DFT results

According to HSE06 at r2SCAN's lattice, a nearest-neighbor Cl_{C}–As_{Si} pair in 4H-SiC (4H polytype, charge 0, Cs symmetry, atom: the defect's Cl, with 3 Si as neighbours) has an Einstein frequency along the stiffest axis (all other atoms fixed) of 309 1/cm.